According to r²SCAN on r²SCAN+rVV10 geometries, wurtzite GaN with P replacing N at the 180° domain wall on (101̄0) (zigzag inversion domain wall IDB*, defect charge 0, one defect in every 99 Å² of wall plane) (remark: not checked against measurements) has a binding energy to the wall (positive if they attract) of 0.017 eV and a size of its energy difference between the two domains of 0.000 eV.

At the r²SCAN level, an O atom (bonded to 1 In, 1 Ga and 1 Zn; 2.99 Å from the defect) at an O vacancy (charge 0; the missing O was bonded to 1 In, 1 Ga and 2 Zn; nearest metals Ga at 1.5 Å, Zn at 1.5 Å, Zn at 2.3 Å, In at 2.7 Å and Ga at 3.4 Å) in amorphous In-Ga-Zn oxide (In:Ga:Zn = 1:3:2) (remark: not checked against measurements; a learned potential made the glass; with the core hole its sign may differ) shows an initial-state O 1s binding-energy shift (relative to its element's mean in the defect-free film) of 0.05 eV and an initial-state O 1s binding-energy shift (relative to the same atom without the defect) of 0.04 eV.

At the HSE06-D3(BJ)//r²SCAN+rVV10 level, the reaction [C5H5N]H* + HfCl4 → [C5H5N]HfCl3* + HCl at a full inhibitor layer of pyridine (bound by pyridine + H* → C5H6N*; 1.4 per nm²) on a-TiO₂ with a surface OH coverage of 4.1 per nm² (supercell area of 1.46 nm²) (remark: not checked against measurements; a lower path may exist; an unconfirmed saddle; one patch of a glass that a learned potential made; the reference layer relaxed to a lower form) shows a transition-state energy (relative to the separated reactants) of -0.05 eV and an activation barrier (from the adsorbed state) of 1.69 eV.

At the CCSD(T)//ωB97X-D3(BJ) level, the gas-phase dissociative ionization e⁻ + GeH3(NEtMe) → GeH3⁺ + NEtMe + 2 e⁻ (remark: not checked against measurements) shows a thermochemical threshold energy at 0 K of 11.03 eV.

At the LAK on r²SCAN geometries level, an In atom (bonded to 5 O at 2.11 to 2.25 Å) in a-InGaZnO (In:Ga:Zn = 2:2:1) (quenched structure 6, no defects) (remark: such values missed their lab check, which had only other elements; a learned potential made the glass) shows a quadrupole coupling C_Q of ¹¹⁵In of -166 MHz.

According to HSE, Cl on a lattice site in cubic diamond (C) (charge 0, spin 3/2, about C2v symmetry, nucleus: C with 4 C at 1.51 to 1.58 Å, 3.2 Å from the atom with the most spin, mean of 4 alike) (remark: the ground state is unsure) has a principal ¹³C hyperfine value (smallest in size) of 7.32 MHz, a principal ¹³C hyperfine value (middle in size) of 7.76 MHz, a principal ¹³C hyperfine value (largest in size) of 8.96 MHz and a core-polarization part of the isotropic ¹³C hyperfine coupling of 0.65 MHz.

According to rev-vdW-DF2, CH₃C(C)CH(ads) → CH₃CC(ads) + CH(ads) on mixed-terminated (Al/Co) CoAl(110) (remark: this method missed its lab check) has an activation barrier from the adsorbed reactant of 0.66 eV.

At the r²SCAN+rVV10 level, an inhibitor layer of ethanethiol (bound by EtSH → C2H5S* + ½ H2) on clean Cu(111) (lateral cell area 1.48 nm², 0.7 molecules per square nanometre) shows a fraction of the surface covered by the molecules' van der Waals spheres of 0.15, a diameter of the widest opening of 9.9 Å and a mean height of the molecules' top atoms above the surface of 4.2 Å.

According to scalar-relativistic MP2, a pair of neutral Hg and Pb atoms in vacuum (energies in the center-of-mass system, collision at zero impact parameter, lowest state found) (remark: not checked against measurements; lacks spin-orbit coupling, which matters here) has a distance of closest approach (at 1 eV) of 2.261 Å, a distance of closest approach (at 3 eV) of 2.094 Å, a distance of closest approach (at 10 eV) of 1.857 Å, a distance of closest approach (at 30 eV) of 1.614 Å and a distance of closest approach (at 100 eV) of 1.336 Å.

According to a mean-field microkinetic model on optB88-vdW//rev-vdW-DF2 (worse than guessing on published processes), thermal ALD of Ni2Si on Ni-terminated δ-Ni2Si(100) (axes b < a < c) from NiCp2, then SiH3N(CH3)2 (doses: 10 Pa for 2 s then 100 Pa for 10 s, with 5 s purges) (remark: this model missed its lab check; the model has no sink for the precursor's carbon, so any that stays limits growth; saturation is unsure, as dense layers rebuild the surface; no growth of Ni2Si, with solid C favoured; that may be false, as this functional puts deposition too far uphill) has a net Ni growth per cycle (100 °C) of 0.00 atoms/nm², a net Si growth per cycle (100 °C) of 0.00 atoms/nm², a net Ni growth per cycle (200 °C) of 0.00 atoms/nm², a net Si growth per cycle (200 °C) of 0.00 atoms/nm², a net Ni growth per cycle (300 °C) of 0.00 atoms/nm² and a net Si growth per cycle (300 °C) of 0.00 atoms/nm².

At the LAK on r²SCAN geometries level, an O atom (neighbours Zn at 2.00 Å (which has 4 O), In at 2.11 Å (5 O), In at 2.17 Å (5 O), In at 2.26 Å (4 O); 2.55 Å from the defect) at an O vacancy holding one H (charge 0; as H on metal; the missing O was bonded to 2 In and 2 Zn; nearest metals In at 1.8 Å, In at 2.0 Å, In at 2.5 Å, Zn at 2.5 Å and Zn at 2.8 Å) in a-InGaZnO (In:Ga:Zn = 5:1:6) (remark: not checked against measurements; a learned potential made the glass; it may ionize in a larger cell; this form is never the stable one in HSE06) shows an isotropic ¹⁷O hyperfine coupling of -42.3 MHz, a principal ¹⁷O hyperfine value (smallest in size) of -34.0 MHz, a principal ¹⁷O hyperfine value (middle in size) of -34.1 MHz and a principal ¹⁷O hyperfine value (largest in size) of -58.8 MHz.

According to GGA-PBEsol, Cr on Mo's site at the 1/2⟨111⟩ screw dislocation in Mo [Im-3m] (Burgers vector 1/2⟨111⟩, line along ⟨111⟩, one defect per 8.1 Å of line) has a distance from Cr to its nearest atom (at the core) of 2.57 Å, a Löwdin charge of Cr (at the core) of 0.31 e, a distance of its best site from the core's centre of 1.6 Å and an excess Voronoi volume of its best site in the clean core of 3.3 %.